| Compound | System | Functional | Ir–O(ligand) Wiberg bond index | Minimum iridium–water Wiberg bond index | Greatest Ir–Ow Wiberg index among the water ligands |
|---|---|---|---|---|---|
| aqueous-phase [Ir(NO3)(H2O)5]2+ | octahedral, singlet, ligand bound by 1 O; ligand, in any protonation state: nitrate | ωB97M-V/SMD//B3LYP-D4 with no outer waters | 0.44 | 0.36 | 0.40 |